Within r2SCAN+SOC, substitutional Ta on the Ti site in Ti8Co2PdSb4 (C2) (substituted fraction x = 1/16) (remark: doubtful: it includes the strain energy of another functional's geometry) is found to have a substitution energy of 0.7 eV.
a (1 0 1)-oriented BaScP surface (P4/nmm) (film thickness 7.8 Å) was studied in r2SCAN+SOC, where its work function equals 2.3 eV.
Substitutional Ta on the Ir site in Cu3Au-type NbIr3 (substituted fraction x = 1/24) was studied in HSE, where its substitution energy equals 0.9 eV.
Within HSEsol, a (0 1 0)-oriented ordered Mg0.5Cd0.5O surface (Pmmn) (film thickness 6.7 Å) is found to have a computed direct gap E_g,dir of 2.921 eV.
a (1 0 0)-oriented Pt4Ag5 surface (I4/mmm) (film thickness 8.5 Å) was studied in GGA-PBEsol, where its electronic density of states near the Fermi level (within about 0.2 eV) equals 0.771 states/eV per atom.
a (1 0 0)-oriented Ti2In3 surface (P4/m) (film thickness 10.1 Å) was studied in r²SCAN, where its E_surf equals 1.3 J/m^2.
a (0 0 1)-oriented cotunnite-type manganese(II) fluoride surface (Pnma) (film thickness 10.3 Å) was studied in GGA-PBEsol (remark: not the ground state; doubtful: the cells may differ in a second way, such as a distortion that only some of them made, so their differences needn't come from the stated change), where its ionization potential equals 5.3 eV.
Within r²SCAN, hafnium digermanide (P6222) is found to have an enthalpy of formation of -0.4 eV atom⁻¹.